Calculated properties

Fm-3m Pd(100) on I4/mmm Ba2ZrS4(001); r²SCAN+rVV10 (remark: this method failed a lab check: work of separation); work of separation W_sep 1.69 J m⁻²